yttrium scandium indium nitride (YSc₂InN₄) [I4̄m2, tetragonal] was studied in SevenNet-l3i5 (machine-learned potential), where its incompressibility equals 173 GPa.
Within PET-OMat-S (machine-learned potential), PtPdSn8 [C222] is found to have an incompressibility of 50 GPa.
Within PBEsol, HfMoN2 [P4/mmm] (on the lattice of TiMoN2) is found to have an incompressibility of 487 GPa.
GeSiS₄ [P4̄m2, tetragonal] was studied in r2SCAN+rVV10, where its incompressibility equals 36 GPa.